Computed values

r²SCAN gives Na2TeO4 (disodium tellurate) (space group #60) a density of 4.34 g/cm³, an energy above competing phases of -22 meV/atom and a cohesive energy of 3.81 eV/atom. In the lab, it shows a density of 4.28 g/cm³ (orthorhombic, measured density).